DFT results

We ran GGA-PBEsol on Au on C's site in C in Fd-3m (charge -1, 2 unpaired electrons) (remark: rough, as its spin state depends on the k-points) and found that its nearest-neighbor Au–C distance is 1.88 angstrom, its Au–C stretching force constant for the nearest C atom is 28.4 eV/Å², its 2nd to 4th shortest Au–C interatomic distance is 1.90 angstrom and its Au–C stretching force constant for the 2nd to 4th nearest C atoms is 24.4 eV/Å².